First-principles data

Compound; Symmetry; System; Method; Remark; Energy of substitution [eV]
ordered GaAs₀.₅Sb₀.₅; I4̄2d; Ge_As center, 1 out of 8; HSE06; doubtful: it includes the strain energy of another functional's geometry; 1.4
Sc₂Ti₂N₃; P1̄; S_N center (next to 3 Sc and 3 Ti), 1 out of 15; PET-OMat-S (machine-learned potential); -; 1.9
Zr₂N; I4₁/amd; O_N center, 1 out of 10; SevenNet-0 (machine-learned potential); -; -1.2
Ag₃SbTe₄; C2/m; As_Te center (next to 4 Ag and 2 Sb), 1 out of 12; SCAN+rVV10; doubtful: it includes the strain energy of another functional's geometry; 0.6
Ti3NbGe8; C222; Zr substituting for Ti (site 2 of 2), 1 in 6; HSE06; doubtful: it includes the strain energy of another functional's geometry; -0.3
Mg2SiO4; P-3m1; Mo substituting for Si, 1 in 6; r²SCAN-L; doubtful: it includes the strain energy of another functional's geometry; 4.5
MgAl₂O₄ (magnesium aluminum oxide); Cmcm; As_Al center, 1 out of 20; PBEsol; -; 6.5
LaCuO₃; Imma; Pd_Cu center, 1 out of 8; HSE06; doubtful: the cells may differ in a second way, such as a distortion that only some of them made, so their differences needn't come from the stated change; -2.0
Ba₂CaYTe₄; P2/m; Zr_Y center, 1 out of 4; PBEsol; -; 2.0
spinel cadmium indate; -; Co_In center, 1 out of 8; HSE06; -; 1.3
TaNbMoP₃; Amm2; Hf_Nb center, 1 out of 5; PBEsol; -; -0.2
RhZnSn; F-43m; Ni substituting for Zn, 1 in 8; SCAN+rVV10; doubtful: it includes the strain energy of another functional's geometry; 0.8
Mg₄IrRhGe₂; P6̄m2; Al_Ge center (next to 3 Ir), 1 out of 8; r2SCAN; -; -0.2
Na₂PdS₂; Cmc2₁; Cd_Na center (7-fold site), 1 out of 12; AM05; doubtful: it includes the strain energy of another functional's geometry; 1.6
MnAu₂Ga; Fm3̄m; Ge_Ga center, 1 out of 8; SevenNet-l3i5 (machine-learned potential); -; 0.6
FrCrN₂; Fd3̄m; Ta_Cr center, 1 out of 8; rMS-RPBEl; doubtful: it includes the strain energy of another functional's geometry; -1.7
TiCoSi₄; R3̄m; Ni_Si center (6-fold site), 1 out of 16; PET-OMat-S (machine-learned potential); -; 0.4
Ba₃Hf₂BiO₉; P3̄; Sr_Ba center (site 2 of 2), 1 out of 9; HSE06; doubtful: it includes the strain energy of another functional's geometry; 0.3
LaYAl2; Fm-3m; Ni substituting for Al, 1 in 16; HSE06; doubtful; 1.0
PuNiGa; P31m; Ta_Pu center, 1 out of 9; PBEsol; not the ground state; 0.9
Cd2STe; P3m1; As substituting for S (site 2 of 3), 1 in 9; WC; doubtful: it includes the strain energy of another functional's geometry; 1.7
Al7P2As5; I-4m2; Zn substituting for Al (site 2 of 4), 1 in 14; MACE-MPA-0 (machine-learned potential); -; 1.0
Sn2As2Se5; P-3m1; Bi substituting for Se (next to 3 As), 1 in 20; HSE06; doubtful: it includes the strain energy of another functional's geometry; -0.3
A15 Cr3Pt; Pm-3n; Mn substituting for Pt, 1 in 8; r²SCAN+rVV10; -; 0.3